{"compound": "ScIn3N4", "space_group": "Pm-3m", "method": "GGA-PBEsol", "shear modulus (Hill average) [GPa]": 108.7, "Young's modulus (Hill average) [GPa]": 273.0, "elastic constant C11 [GPa]": 298.9, "elastic constant C12 [GPa]": 129.6, "elastic constant C44 [GPa]": 128.6}
{"compound": "Ir3Pt4Cu", "space_group": "P4/mmm", "system": "on the lattice of Co3Pt4Cu", "method": "MACE-MPA-0 (machine-learned potential)", "shear modulus (Hill average) [GPa]": 162.0, "Young's modulus (Hill average) [GPa]": 433.6, "elastic constant C11 [GPa]": 676.3, "elastic constant C12 [GPa]": 289.0, "elastic constant C13 [GPa]": 375.1, "elastic constant C33 [GPa]": 585.7}